DFT results

At the r2SCAN meta-GGA level, the (001) surface plane of La16Ni8O33 in I-4 (terminated by 4 O, with 4 La, O and Ni4O4 beneath and, on the other side, terminated by 4 O, with 4 La, O and Ni4O7 beneath) shows a surface energy averaged over both terminations of 1.09 J/m2 and a mean surface stress (fxx + fyy)/2 (tension positive) of 2.4 N/m.

According to r2SCAN meta-GGA, the (0001) surface plane of ErMg2 Laves phase (Er-terminated, with Mg beneath and, on the other side, terminated by 3 Mg, with Er beneath) has a surface energy averaged over both terminations of 1.03 J/m2 and a mean surface stress (fxx + fyy)/2 (tension positive) of 0.5 N/m.

According to r²SCAN+rVV10, the (001) surface of In2AlAs3 in I-4m2 (ending in half a plane of In over As and In and, on the other side, ending in half a plane of In over As and Al) has a surface energy averaged over both terminations of 0.94 J/m2 and a mean surface stress (fxx + fyy)/2 (tension positive) of 0.5 N/m.

According to r²SCAN+rVV10, the (0001) surface of Sb2S in P-3m1 (ending in Sb over Sb and Sb and, on the other side, ending in S over Sb) has a surface energy averaged over both terminations of 0.21 J/m2, a cleavage energy of 25.7 meV/Å^2 and a mean surface stress (fxx + fyy)/2 (tension positive) of 0.6 N/m.

At the r²SCAN+rVV10 level, the (0001) surface plane of Cu3NbTe3Se in R3m (Nb-terminated, with Te3Se beneath and, on the other side, terminated by 3 Cu, with Te3Se beneath) shows a surface energy averaged over both terminations of 0.77 J/m2 and a mean surface stress (fxx + fyy)/2 (tension positive) of 0.2 N/m.

According to r2SCAN meta-GGA, the (110) surface of V4Zn5 in I4/mmm (ending in V2Zn over V2Zn and, on the other side, ending in 3 Zn over V2Zn) has a surface energy averaged over both terminations of 1.66 J/m2 and a mean surface stress (fxx + fyy)/2 (tension positive) of 0.7 N/m.

According to r2SCAN meta-GGA, the (112) surface plane of Ni2W(CN)8 in I4/mcm (C2N2-terminated, with Ni2W2 beneath and, on the other side, terminated by 2 C, with 2 N beneath) has a surface energy averaged over both terminations of 0.69 J/m2, an empty surface state depth below EC of 1.05 eV and a mean surface stress (fxx + fyy)/2 (tension positive) of 0.6 N/m.

At the r2SCAN meta-GGA level, the (010) surface plane of TiV7O12 in P1 (terminated by 2 O, with 2 O, 2 V and Ti beneath and, on the other side, terminated by 2 O, with 2 V, 2 V, 2 O and O beneath) shows a surface energy averaged over both terminations of 1.67 J/m2 and a mean surface stress (fxx + fyy)/2 (tension positive) of 1.1 N/m.

According to r2SCAN meta-GGA, the (100) surface plane of Sr6Sc2Al4O15 in C2 (Sr-terminated, with O beneath and, on the other side, O-terminated, with SrScO and Al beneath) has a surface energy averaged over both terminations of 1.27 J/m2 and a mean surface stress (fxx + fyy)/2 (tension positive) of 0.5 N/m.

At the r2SCAN meta-GGA level, the (001) surface plane of BaGe2P2 in P42mc (Ba-terminated, with 2 Ge beneath) shows a surface energy averaged over both terminations of 0.71 J/m2, an empty surface state depth below EC of 0.29 eV and a mean surface stress (fxx + fyy)/2 (tension positive) of -0.2 N/m.

According to r2SCAN meta-GGA, the (101) surface plane of HfZrMnRh in P4mm (Hf-terminated, with Rh beneath and, on the other side, Mn-terminated, with Zr beneath) has a surface energy averaged over both terminations of 2.55 J/m2 and a mean surface stress (fxx + fyy)/2 (tension positive) of 1.9 N/m.

At the r2SCAN meta-GGA level, the (001) surface plane of LaPd6Bi in P4/mmm (PdBi-terminated, with 2 Pd beneath and, on the other side, terminated by 2 Pd, with LaPd beneath) shows a surface energy averaged over both terminations of 1.20 J/m2 and a mean surface stress (fxx + fyy)/2 (tension positive) of 1.5 N/m.

According to r2SCAN meta-GGA, the (10-11) surface plane of Y10Ge3Sb3 in P-62m (terminated by 2 Y, with Ge beneath and, on the other side, Sb-terminated, with Y beneath) has a surface energy averaged over both terminations of 1.16 J/m2 and a mean surface stress (fxx + fyy)/2 (tension positive) of 1.3 N/m.

At the r2SCAN meta-GGA level, the (001) surface of BaPt2Sb2 in C2/m (ending in half a plane of Ba over Sb and, on the other side, ending in half a plane of Ba over Pt) shows a surface energy averaged over both terminations of 0.87 J/m2 and a mean surface stress (fxx + fyy)/2 (tension positive) of -0.6 N/m.

At the r2SCAN meta-GGA level, the (101) surface plane of MnPd5S in P4/mmm (Pd-terminated, with Pd and MnS beneath and, on the other side, Pd-terminated, with Pd and Pd beneath) shows a surface energy averaged over both terminations of 1.40 J/m2 and a mean surface stress (fxx + fyy)/2 (tension positive) of 1.4 N/m.

According to r²SCAN+rVV10, the (101) surface plane of La2RhBi4 in P-4m2 (Bi-terminated, with RhBi beneath and, on the other side, Bi-terminated, with Bi and La beneath) has a surface energy averaged over both terminations of 0.86 J/m2 and a mean surface stress (fxx + fyy)/2 (tension positive) of 1.1 N/m.

According to r2SCAN meta-GGA, the (001) surface plane of Ge5Si11 in P1 (terminated by a half-occupied layer of Ge, with Si, Ge and Ge beneath and, on the other side, terminated by a half-occupied layer of Ge, with Si, Ge and Si beneath) has a surface energy averaged over both terminations of 1.43 J/m2, an empty surface state depth below EC of 0.54 eV and a mean surface stress (fxx + fyy)/2 (tension positive) of 1.9 N/m.

At the r2SCAN meta-GGA level, the (001) surface plane of YRhIr in Imma (terminated by 2 Rh, with Y beneath and, on the other side, Y-terminated, with 2 Ir beneath) shows a surface energy averaged over both terminations of 2.07 J/m2 and a mean surface stress (fxx + fyy)/2 (tension positive) of 2.5 N/m.

At the r2SCAN meta-GGA level, the (101) surface plane of ErZrSb in I4/mmm (terminated by a half-occupied layer of Er, with Zr beneath and, on the other side, terminated by a half-occupied layer of Er, with Sb beneath) shows a surface energy averaged over both terminations of 1.47 J/m2 and a mean surface stress (fxx + fyy)/2 (tension positive) of 1.1 N/m.

According to r2SCAN meta-GGA, the (11-20) surface plane of La3Pd4 in R-3 (La-terminated, with Pd beneath and, on the other side, terminated by 2 Pd, with La beneath) has a surface energy averaged over both terminations of 1.02 J/m2 and a mean surface stress (fxx + fyy)/2 (tension positive) of 0.8 N/m.

According to r2SCAN meta-GGA, the (10-10) surface plane of Ba2Zn2O2TeSe in P3m1 (terminated by a half-occupied layer of Zn2O2, with BaTe beneath and, on the other side, terminated by a half-occupied layer of Zn2O2, with BaSe beneath) has a surface energy averaged over both terminations of 0.40 J/m2 and a mean surface stress (fxx + fyy)/2 (tension positive) of 0.1 N/m.

According to r2SCAN meta-GGA, the (10-11) surface plane of CaVO3 in R-3c (CaO-terminated, with O beneath and, on the other side, O-terminated, with V beneath) has a surface energy averaged over both terminations of 1.23 J/m2 and a mean surface stress (fxx + fyy)/2 (tension positive) of -2.3 N/m.

At the r2SCAN meta-GGA level, the (11-20) surface plane of Fe6Ga2B in P-62m (terminated by 2 Fe, with Ga2B beneath and, on the other side, Fe-terminated, with 2 Fe beneath) shows a surface energy averaged over both terminations of 1.98 J/m2 and a mean surface stress (fxx + fyy)/2 (tension positive) of 0.6 N/m.

According to r2SCAN meta-GGA, the (010) surface plane of Nd3Ni2Sn7 in Cmmm (terminated by 2 Sn, with Ni beneath and, on the other side, NdSn-terminated, with 2 Sn beneath) has a surface energy averaged over both terminations of 0.96 J/m2 and a mean surface stress (fxx + fyy)/2 (tension positive) of 1.8 N/m.

At the r²SCAN+U level, the (110) surface of BiNiO3 in P21/m (ending in O over Bi2O and, on the other side, ending in O over O and 2 Ni) shows a surface energy averaged over both terminations of 0.95 J/m2 and a mean surface stress (fxx + fyy)/2 (tension positive) of 0.3 N/m.

At the r2SCAN meta-GGA level, the (010) surface plane of SrMg11Ag in C2/m (SrMgAg-terminated, with 2 Mg beneath and, on the other side, terminated by 2 Mg, with 2 Mg and 2 Mg beneath) shows a surface energy averaged over both terminations of 0.81 J/m2 and a mean surface stress (fxx + fyy)/2 (tension positive) of 0.4 N/m.

At the r2SCAN meta-GGA level, the (001) surface plane of Fe3Ir in P4/mmm (FeIr-terminated, with 2 Fe beneath and, on the other side, terminated by 2 Fe, with FeIr beneath) shows a surface energy averaged over both terminations of 2.88 J/m2 and a mean surface stress (fxx + fyy)/2 (tension positive) of 2.5 N/m.

At the r²SCAN+U level, the (011) surface plane of Sr2GaWO6 in P21/c (terminated by a half-occupied layer of Ga, with SrO2 beneath) shows a surface energy averaged over both terminations of 0.67 J/m2 and a mean surface stress (fxx + fyy)/2 (tension positive) of 0.2 N/m.

At the r2SCAN meta-GGA level, the (10-11) surface plane of BiNi2SnO6 in R3 (terminated by a half-occupied layer of Bi, with O beneath) shows a surface energy averaged over both terminations of 1.17 J/m2 and a mean surface stress (fxx + fyy)/2 (tension positive) of 1.2 N/m.

According to r2SCAN meta-GGA, the (001) surface plane of Fe2NiPdN in P4/mmm (NiPd-terminated, with Fe2N beneath and, on the other side, Fe2N-terminated, with NiPd beneath) has a surface energy averaged over both terminations of 1.80 J/m2 and a mean surface stress (fxx + fyy)/2 (tension positive) of 2.0 N/m.

According to r²SCAN+rVV10, the (001) surface plane of Sr7Bi3O2 in I4/mmm (SrBi-terminated, with O beneath and, on the other side, O-terminated, with 2 Sr beneath) has a surface energy averaged over both terminations of 0.46 J/m2 and a mean surface stress (fxx + fyy)/2 (tension positive) of 0.9 N/m.

At the r²SCAN+rVV10 level, the (111) surface plane of Ba3SrS4 in P4/mmm (BaS-terminated, with SrS beneath and, on the other side, BaS-terminated, with BaS and SrS beneath) shows a surface energy averaged over both terminations of 0.58 J/m2, an offset of occupied surface levels above the VB edge of 0.35 eV and a mean surface stress (fxx + fyy)/2 (tension positive) of 0.4 N/m.